Crystal, Space group, Method, Result
RhY2Si2, #127, r²SCAN, "unscreened Drude ħω_p 3.09 eV; lowest plasmon energy 16.15 eV; solar absorptance of an opaque sample 53 %; visible light transmittance of a 10 nm film 25 %; width of the hyperbolic region 0.00 eV; mean ε2 over 800–2500 nm (interband only, no Drude term) 19"
CuNiTiMg, #216, r²SCAN, "unscreened Drude ħω_p 4.51 eV; lowest plasmon energy 5.47 eV; solar absorptance of an opaque sample 42 %; visible light transmittance of a 10 nm film 24 %; mean ε2 over 800–2500 nm (interband only, no Drude term) 30"
Zr6AgBi2, P-62m, r²SCAN, unscreened Drude ħω_p 2.83 eV; unscreened plasma energy (minimum over polarisation directions) 1.59 eV; lowest plasmon energy 15.75 eV; solar absorptance of an opaque sample 46 %; visible light transmittance of a 10 nm film 24 %; width of the hyperbolic region 0.00 eV
Ca3SiN, #221, r²SCAN, "unscreened Drude ħω_p 2.89 eV; lowest plasmon energy 7.98 eV; solar absorptance of an opaque sample 69 %; visible light transmittance of a 10 nm film 77 %; mean ε2 over 800–2500 nm (interband only, no Drude term) 9.2"
NdPd2Si, Pnma, r²SCAN, unscreened Drude ħω_p 2.36 eV; unscreened plasma energy (minimum over polarisation directions) 1.70 eV; lowest plasmon energy 14.00 eV; plasmonic figure of merit −ε′/ε″ at 633 nm 0.02; solar absorptance of an opaque sample 46 %; visible light transmittance of a 10 nm film 25 %
YbCaAsCl, #160, r2SCAN+rVV10, unscreened Drude ħω_p 0.68 eV; unscreened plasma energy (minimum over polarisation directions) 0.62 eV; lowest plasmon energy 9.43 eV; solar absorptance of an opaque sample 78 %; visible light transmittance of a 10 nm film 69 %; width of the hyperbolic region 0.00 eV
AlMn2MgGe2, #99, r²SCAN, unscreened Drude ħω_p 3.43 eV; unscreened plasma energy (minimum over polarisation directions) 2.38 eV; lowest plasmon energy 16.19 eV; solar absorptance of an opaque sample 50 %; visible light transmittance of a 10 nm film 20 %; width of the hyperbolic region 0.00 eV
Ni2PtSn6, P-31m, r²SCAN, unscreened Drude ħω_p 5.12 eV; unscreened plasma energy (minimum over polarisation directions) 4.40 eV; lowest plasmon energy 14.60 eV; plasmonic figure of merit −ε′/ε″ at 633 nm 0.32; solar absorptance of an opaque sample 30 %; visible light transmittance of a 10 nm film 17 %